DFT results

DFT-r2SCAN gives Cd diffusing interstitially in tetragonal WSi₂ (tungsten silicide) (I4/mmm, tetragonal) a local magnetic moment on Cd in the most stable configuration of 0 μB, a relaxation volume in the lowest-energy state of 26.7 Å^3, a d_min(Cd-Si) in the lowest-energy configuration of 2.51 angstrom and a d_min(Cd-W) in the lowest-energy configuration of 2.70 angstrom.